LaRu2Zn2C in P4/mmm by DFT-LDA -> density of states within about 0.2 eV of the Fermi energy 0.520 states/eV per atom